## Sc4HfRu (P4/mmm)
hybrid DFT (HSE06) results
computed energy band gap: 0.00 eV

## rhombohedral Ga5P3Sb2 (#160), under uniaxial strain of +1.6% in the [11-20] direction, other dimensions fixed
hybrid DFT (HSE06) results
computed energy band gap: 0.30 eV

## Sc2InAl2N5 (R-3m), -2.4% biaxial strain in the (0001) plane
DFT (LDA) results
computed energy band gap: 0.54 eV

## CsPbCl3 (R-3c), on the lattice of CsPbBr3
SCAN+rVV10 results
computed energy band gap: 2.61 eV